{"compound": "Sc3Se4", "space_group": "C2/m", "method": "r2SCAN+rVV10", "transparency bandwidth above the lowest plasmon energy [eV]": 0.00, "hyperbolic bandwidth [eV]": 0.00, "CIELAB chroma": 8, "CIELAB L*": 60, "a*": -4, "CIE b*": -8}
{"compound": "ordered AlSb0.5As0.5", "space_group": "I-42d, tetragonal", "method": "Boltzmann equation in r2SCAN+rVV10", "off-diagonal share of the lattice thermal conductivity at 300 K from r2SCAN Boltzmann transport [%]": 0.54, "lattice thermal conductivity anisotropy ratio κ_max/κ_min at 300 K (BTE, r2SCAN)": 1.08, "minimum over directions of the lattice thermal conductivity κl at 300 K from r2SCAN Boltzmann transport [W m-1 K-1]": 39.61, "average phonon linewidth-to-frequency ratio at 300 K from the Boltzmann transport equation with r2SCAN [%]": 0.24, "directionally averaged lattice thermal conductivity κL at 300 K from the r2SCAN phonon BTE [W m-1 K-1]": 41.73}
{"compound": "ordered Mg0.75Zn0.25Se", "space_group": "P-43m, cubic", "method": "HSE", "calculated Eg^dir [eV]": 3.25}
{"compound": "strontium trisulfide (SrS3)", "space_group": "Aea2, orthorhombic", "method": "the Bethe-Salpeter equation for an X-ray absorption spectrum (on r2SCAN's bands)", "remark": "at one of S's 2 sites", "Bethe–Salpeter S 1s photoabsorption cross section at the lowest-energy peak [Mb]": 0.36}
{"compound": "Pb2HgO2Cl2", "space_group": "C2/m, monoclinic", "method": "HSEsol, of the electrons alone, at long wavelengths", "birefringence magnitude": 0.081, "optical index n": 2.166}
{"compound": "MgZnTeSe", "space_group": "R3m", "system": "carriers: electrons", "method": "a thermal average over PBEsol's bands (fitted to HSE06's, with spin-orbit coupling)", "m*_cond (electrons, HSE06 bands) [m0]": 0.172}
{"compound": "ordered Sr0.75Ca0.25O", "space_group": "Imm2, orthorhombic", "method": "HSE", "calculated band gap Eg [eV]": 4.1}
{"compound": "Ni5Ge (nickel germanide)", "space_group": "P4/mmm, tetragonal", "method": "r²SCAN", "mean atomic volume [Å3/atom]": 11}